Task: estimate the SevenNet-0 (machine-learned potential) result for rhombohedral ScFeO3 (R-3, no. 148).
Answer: shear modulus (Hill average) 70.14 GPa, Young's modulus (Hill average) 185.0 GPa, Poisson's ratio (Hill average) 0.319, longitudinal speed of sound in a polycrystal 7.760 km/s, transverse speed of sound in a polycrystal 4.001 km/s and elastic Debye temperature 594.7 K

Task: estimate the SevenNet-l3i5 (machine-learned potential) result for cubic NaScPd6O8 (Pm-3, no. 200).
Answer: shear modulus (Hill average) 31.63 GPa, Young's modulus (Hill average) 88.56 GPa, elastic constant C11 218.0 GPa, elastic constant C12 112.0 GPa, elastic constant C44 22.09 GPa and Poisson's ratio (Hill average) 0.400

Task: estimate the MACE-MPA-0 (machine-learned potential) result for monoclinic PbCa3O4 (C2/m, no. 12).
Answer: shear modulus (Hill average) 57.92 GPa, Young's modulus (Hill average) 145.3 GPa, Poisson's ratio (Hill average) 0.254, longitudinal speed of sound in a polycrystal 5.744 km/s, transverse speed of sound in a polycrystal 3.298 km/s and elastic Debye temperature 439.7 K

Q: What does PET-OMat-S+D3(BJ) (machine-learned potential) give for Mo4Se5Te3 (P3m1)?
A: The shear modulus (Hill average) is 34.75 GPa, the Young's modulus (Hill average) is 84.67 GPa, the elastic constant C11 is 157.6 GPa, the elastic constant C12 is 45.97 GPa, the elastic constant C13 is 14.54 GPa and the elastic constant C33 is 55.34 GPa.